formula	space group	case	functional	cell volume per atom [A^3/atom]
SnSi2	I4/mmm, #139	(110) biaxial strain, ε = -0.75%	DFT-PBEsol	19